At the r2SCAN+rVV10 level, K4SnSe4 in Pnma shows an elastic constant (C11) of 18.6 GPa, an elastic constant (C12) of 9.5 GPa, an elastic constant (C13) of 14.2 GPa, an elastic constant (C22) of 32.3 GPa, an elastic constant (C23) of 17.3 GPa and an elastic constant (C33) of 32.4 GPa. According to DFT-r2SCAN, Sc4NiRh2Ag in R-3m has an elastic constant (C11) of 179 GPa, an elastic constant (C12) of 100 GPa, an elastic constant (C13) of 92.2 GPa, an elastic constant (C33) of 179 GPa, an elastic constant (C44) of 39.8 GPa and an elastic constant (C14) of -6.5 GPa. At the DFT-r2SCAN level, Sc3Zn4Ga4 in Immm shows an elastic constant (C11) of 98.7 GPa, an elastic constant (C12) of 68.6 GPa, an elastic constant (C13) of 66.5 GPa, an elastic constant (C22) of 183 GPa, an elastic constant (C23) of 45.1 GPa and an elastic constant (C33) of 188 GPa. According to DFT-r2SCAN, monoclinic CsHSO4 has an elastic constant (C11) of 39.4 GPa, an elastic constant (C12) of 12.3 GPa, an elastic constant (C13) of 11.1 GPa, an elastic constant (C22) of 32.4 GPa, an elastic constant (C23) of 14.6 GPa and an elastic constant (C33) of 23.8 GPa. According to DFT-r2SCAN, ScInF6 in R-3 has an elastic constant (C11) of 38.5 GPa, an elastic constant (C12) of -21.2 GPa, an elastic constant (C13) of 14.3 GPa, an elastic constant (C33) of 64.8 GPa, an elastic constant (C44) of 38.0 GPa and an elastic constant (C14) of -19.5 GPa. According to DFT-r2SCAN, Zr2TaC3 in Pnma has an elastic constant (C11) of 527 GPa, an elastic constant (C12) of 118 GPa, an elastic constant (C13) of 149 GPa, an elastic constant (C22) of 560 GPa, an elastic constant (C23) of 117 GPa and an elastic constant (C33) of 530 GPa. At the DFT-r2SCAN level, ordered Y3Mg0.5Zn0.5 in I4/mmm shows an elastic constant (C11) of 79.6 GPa, an elastic constant (C12) of 18.4 GPa, an elastic constant (C13) of 34.3 GPa, an elastic constant (C33) of 58.8 GPa, an elastic constant (C44) of 41.9 GPa and an elastic constant (C66) of 29.6 GPa. According to r2SCAN+U, NiRhF6 in R-3 has an elastic constant (C11) of 78.0 GPa, an elastic constant (C12) of 5.2 GPa, an elastic constant (C13) of 40.1 GPa, an elastic constant (C33) of 106 GPa, an elastic constant (C44) of 53.7 GPa and an elastic constant (C14) of -23.5 GPa. At the DFT-r2SCAN level, MgCoGe in P4/nmm shows an elastic constant (C11) of 174 GPa, an elastic constant (C12) of 45.2 GPa, an elastic constant (C13) of 47.9 GPa, an elastic constant (C33) of 167 GPa, an elastic constant (C44) of 42.6 GPa and an elastic constant (C66) of 84.2 GPa. At the r2SCAN+rVV10 level, C32H28MnO10 in P-1 shows an elastic constant (C24) of -12.8 GPa, an elastic constant (C25) of 8.4 GPa, an elastic constant (C26) of -13.1 GPa, an elastic constant (C34) of -18.6 GPa, an elastic constant (C35) of 12.2 GPa and an elastic constant (C36) of -17.3 GPa. According to r2SCAN+rVV10, C10H9BrCuNS in P-1 has an elastic constant (C11) of 18.6 GPa, an elastic constant (C12) of 4.8 GPa, an elastic constant (C13) of 5.7 GPa, an elastic constant (C22) of 25.1 GPa, an elastic constant (C23) of 13.5 GPa and an elastic constant (C33) of 22.5 GPa. At the DFT-r2SCAN level, La3Ga3Al8 in Immm shows an elastic constant (C11) of 122 GPa, an elastic constant (C12) of 47.4 GPa, an elastic constant (C13) of 43.1 GPa, an elastic constant (C22) of 111 GPa, an elastic constant (C23) of 47.0 GPa and an elastic constant (C33) of 117 GPa.